A nanosheet of orthorhombic SnTeS<sub>4</sub> (space group Pmn2<sub>1</sub>, No. 31) (3 layers thick) was studied in rVV10, where its electron affinity equals 5.6 eV.
Within vdW-DF3-opt1, the (0001) trigonal Ta<sub>2</sub>WCo<sub>9</sub> surface (space group P-3m1, No. 164) (18.6 Å thick film) is found to have a work function of 5.2 eV.
Within rMS-RPBEl, Pd substituting for Mo in alpha-MoB2 (space group P6/mmm) (4.17% Pd) is found to have a density of states within about 0.4 eV of the Fermi level of 0.416 states/eV per atom.
Within PET-OMAD-S (machine-learned potential), orthorhombic Ca<sub>2</sub>Nb<sub>4</sub>IrPt<sub>3</sub> (space group Amm2, No. 38) (remark: doubtful: it relaxed to a cell whose proportions differ from the given one's by over 8%) is found to have a volume of 21 Å³/atom.
Within r2SCAN+SOC, the (100) tetragonal ordered Ta<sub>0.125</sub>Nb<sub>0.875</sub> surface (space group I4/mmm, No. 139) (6.9 Å thick film) (remark: doubtful: it includes the strain energy of another functional's geometry) is found to have a surface energy of 2.3 J/m2.
trigonal Au<sub>5</sub>Ag<sub>6</sub>In<sub>3</sub> (space group P3m1, No. 156) was studied in optPBE-vdW, where its density of states within about 0.4 eV of the Fermi level equals 0.295 states/eV per atom.
Within r2SCAN+SOC, a neutral vacancy on the C sublattice (VC) (site 1 of 4) in monoclinic NbTi<sub>5</sub>C<sub>6</sub> (space group P2/m, No. 10) (24-atom host supercell) is found to have a density of states within about 0.4 eV of the Fermi level of 0.263 states/eV per atom.
Mn substituting for Cr (MnCr) (site 2 of 2) in orthorhombic Cr<sub>2</sub>WMoC<sub>4</sub> (space group Pmm2, No. 25) (1 of 8 replaced) was studied in SevenNet-l3i5 (machine-learned potential), where its substitution energy equals 0.3 eV.